Simulation summary

Calculations on NaLiZn3Te4 [P-43m] (1/1 SL) with PBE yield a hole effective mass (harmonic mean over directions) of 0.240 m₀. Calculations on a sheet of IrO2 (two layers, turned 180°, O over O) with rev-vdW-DF2 yield an average DOS within approximately ±0.2 eV of the Fermi level of 0.836 states/eV per atom and an adhesion energy between the two layers of 0.219 J/m^2. Calculations on a two-dimensional crystal of lead(II) iodide (bilayer, 0° twist, I over deeper-lying I) with HSEsol yield an electron affinity of 3.83 eV. With r2SCAN+rVV10, we obtain for a two-dimensional crystal of boron phosphide (2L, θ = 180°, B atop B) an adhesion energy between the two layers of 0.275 J/m^2. Calculations on a sheet of InGaSeTe (two layers, turned 180°, Se over a hollow) with PBE+D3(BJ) yield a lattice parameter a of 4.054 angstrom, a nearest-neighbor distance averaged over all atoms of 2.643 angstrom, a thickness excluding van der Waals radii of 13.41 angstrom and a distance between the centres of the two layers of 8.228 angstrom. With MACE-MPA-0 (machine-learned potential), we obtain for ordered Ti0.5Zr0.5N [P-6m2] an enthalpy of formation of -1.65 eV/atom. Calculations on a two-dimensional crystal of WSTe with LDA (remark: doubtful) yield an electron affinity of 3.26 eV. With PBE, we obtain for HfGe [P63/mmc] an average DOS within approximately ±0.4 eV of the Fermi level of 0.348 states/eV per atom. With PBEsol, we obtain for FeRuSiP [Pm] (2/2 SL) an average DOS within approximately ±0.4 eV of the Fermi level of 0.584 states/eV per atom, a spin polarisation near the Fermi level of -20.48 % and a largest single-site spin moment (m_max) of 0.820 μB. With r2SCAN+rVV10, we obtain for ordered EuS0.5Te0.5 [P4/mmm] an average DOS within approximately ±0.4 eV of the Fermi level of 0.732 states/eV per atom, a spin polarisation near the Fermi level of 82.21 % and a largest single-site spin moment (m_max) of 6.526 μB. Calculations on CoNiPd [P3m1] with PBE yield a magnetic moment of 0.93 μ_B/atom. Calculations on Sc2TaNbRu2Fe2 [P4mm] (1/1 SL) with SevenNet-l3i5 (machine-learned potential) yield an enthalpy of formation of -0.36 eV/atom. Calculations on Co2AgZn [C2/m] with PET-OMat-S (machine-learned potential) yield an enthalpy of formation of 0.23 eV/atom. With optB88-vdW, we obtain for a two-dimensional crystal of HfSeTe (2L, parallel, top-layer Te over bottom-layer Hf) (remark: doubtful) a work function φ of 5.08 eV. Calculations on Fe4CoCuNi2 [P4/mmm] (2/2 SL) with PBE yield an average DOS within approximately ±0.4 eV of the Fermi level of 0.964 states/eV per atom, a spin polarisation near the Fermi level of -48.82 % and a largest single-site spin moment (m_max) of 2.646 μB. Calculations on La2AlGaO6 [P4/mmm] (1/1 SL) with PBEsol yield a conduction-band effective mass of 0.54 m₀.